Simulation summary

Calculations on triclinic Hf$_3$ZrO$_8$ in P1 with r²SCAN (remark: doubtful: it includes the strain energy of another functional's geometry) yield an energy of mixing from HfO2 and ZrO2 in the P21/c structure of 0.918 meV/atom.

Calculations on triclinic HfZr$_3$O$_8$ in P1 with RPBE (remark: doubtful: it includes the strain energy of another functional's geometry) yield an energy of mixing from HfO2 and ZrO2 in the P21/c structure of -0.457 meV/atom.